CdHg2ZnS4 (space group P3m1) by LDA → energy of formation -0.51 eV per atom
La₂YAlO₆ (space group R3̄) by PBEsol → energy of formation -3.45 eV per atom
KNaZnCdSbAs (space group P3m1) by r2SCAN → energy of formation -0.48 eV per atom
Ge₁₃C₃ (space group R3m) by r2SCAN → energy of formation 0.44 eV per atom
AgGaSe₂ (space group Aem2) by HSE06 (remark: doubtful: it includes the strain energy of another functional's geometry) → energy of formation -0.53 eV per atom [lab value: AgGaSe2 (I-42d): formation enthalpy = -239.4 kJ/mol (298 K, EMF)]
HfNbS₃Te (space group P3m1) by PET-OMat-S (machine-learned potential) (remark: doubtful: it includes the strain energy of another functional's geometry) → energy of formation -1.03 eV per atom
MoMnFeAl (space group F4̄3m) by WC → energy of formation -0.22 eV per atom
LiNbSe₃ (space group R3̄) by HSE06 → energy of formation -0.93 eV per atom
FeTeCl₇ (space group P1) by rev-vdW-DF2 → energy of formation -0.80 eV per atom
HgBe₄SSe₄ (space group R3m) by r2SCAN → energy of formation -0.75 eV per atom
ZrMo₂O₈ (space group P3̄m1) by r2SCAN+D3(BJ) → energy of formation -2.57 eV per atom
Mo3NbCN3 (space group Amm2) by PBEsol → energy of formation -0.47 eV per atom
V₂PdAg (space group P4/mmm) by r2SCAN+SOC → energy of formation 0.15 eV per atom
Be₂ZnCd₅S₈ (space group C2) by HSE06 → energy of formation -0.84 eV per atom
Mo₂Co₅NiAl₄ (space group I4/mmm) by OFR2 → energy of formation -0.39 eV per atom
Ga₆TeSSe (space group Cm) by PBEsol → energy of formation -0.22 eV per atom
HfZnPd6 (space group P4/mmm) by r2SCAN → energy of formation -0.62 eV per atom
C₂₂H₃₂O₄ (space group P1̄) by PBEsol+D3(BJ) (remark: doubtful: it includes the strain energy of another functional's geometry) → energy of formation -0.18 eV per atom
InAlNSb (space group P2₁/m) by PBEsol → energy of formation -0.28 eV per atom
CdLi₂SiTe₄ (space group I4̄2m) by vdW-DF-cx → energy of formation -0.46 eV per atom
MoSnS₂Te₂ (space group P3̄m1) by rev-vdW-DF2 → energy of formation -0.29 eV per atom
Cu6PNbS8 (space group P-4m2) by SevenNet-l3i5 (machine-learned potential) → energy of formation -0.40 eV per atom
Pt7Si (space group Fm-3m) by SCAN → energy of formation -0.20 eV per atom
Ti₂CN (space group P3m1) by LDA (remark: doubtful: it includes the strain energy of another functional's geometry) → energy of formation -1.38 eV per atom